Calculated properties

formula  space group  system  method  remark  ΔEf [eV]
H2Cu3O2F4  P2_1/c  Va_O^{0}, pure-element reservoirs, 44-atom supercell  SevenNet-l3i5 (machine-learned potential)  not the ground state  2.15
ordered In0.5Al0.5P0.125As0.875  R3m  Va_In^{0} (site 4 of 4), pure-element reservoirs, 48-atom supercell  SevenNet-l3i5+D3(BJ) (machine-learned potential)  -  1.59
ordered In0.125Ga0.875P0.125Sb0.875  Cm  Va_Ga^{0} (site 7 of 7), pure-element reservoirs, 32-atom supercell  DFT-PBEsol  doubtful: it relaxed to a cell whose proportions differ from the given one's by over 8%  1.81
GaAu2Mg3Ca2  Cm  Va_Mg^{0} (next to 3 Au, 5 Ca and 4 Mg), pure-element reservoirs, 48-atom supercell  r2SCAN+SOC  doubtful: it includes the strain energy of another functional's geometry  1.42
ordered YSc0.5In0.5N2  Cmmm  Va_In^{0}, pure-element reservoirs, 32-atom supercell  WC  doubtful: it includes the strain energy of another functional's geometry  4.30
Ni14VSi  P4/mmm  Va_Ni^{0} (site 4 of 5), pure-element reservoirs, 32-atom supercell  DFT (r2SCAN)  doubtful  1.32
Sn5Ag6  C2/m  Va_Ag^{0} (12-fold site), 33-atom supercell, Ag-rich conditions  PET-OMAD-S (machine-learned potential)  -  0.62
MgV4O8  Pm  neutral Mg-on-V antisite (site 4 of 4), 26-atom cell, from the pure elements  r2SCAN+D3(BJ)-ATM  doubtful: it includes the strain energy of another functional's geometry  -0.57
Ca3AsClBr2  P4/mmm  neutral As-on-Cl antisite, 28-atom cell, from the pure elements  DFT (r2SCAN)  -  4.76
Ti6CuAl  P-6m2  neutral Ti vacancy (site 2 of 2), 24-atom cell, from the pure elements  r2SCAN+D3(BJ)-ATM  -  1.99
Bi5GaBa2  I4mm  Va_Ga^{0}, pure-element reservoirs, 32-atom supercell  hybrid DFT (HSE06)  doubtful: it includes the strain energy of another functional's geometry  -0.02
GaTi2  I4/mmm  Ti_Ga^{0}, 27-atom supercell, Ga-rich conditions  OFR2  doubtful: it includes the strain energy of another functional's geometry  1.70
ordered GeS0.25Se0.75  P2_1/m  S_Se^{0} (site 2 of 3), pure-element reservoirs, 32-atom supercell  hybrid DFT (HSE06)  doubtful: it includes the strain energy of another functional's geometry  -0.07
NbMo5Ir2  P-4m2  neutral Nb vacancy, 32-atom cell, from the pure elements  MACE-MPA-0 (machine-learned potential)  -  2.87
Cr3HfTi2N6  P3m1  neutral N vacancy (site 2 of 6), 48-atom cell, from the pure elements  DFT (r2SCAN)  -  3.10
In7As2Sb5  C2/m  neutral In vacancy (site 1 of 4), 42-atom cell, from the pure elements  hybrid DFT (HSE06)  doubtful: it includes the strain energy of another functional's geometry  0.13